{"compound": "At6Li3Sm", "space_group": "C2/m", "method": "r²SCAN+rVV10", "ρ [g/cm^3]": 6.49, "energy relative to competing phases [meV atom⁻¹]": 21}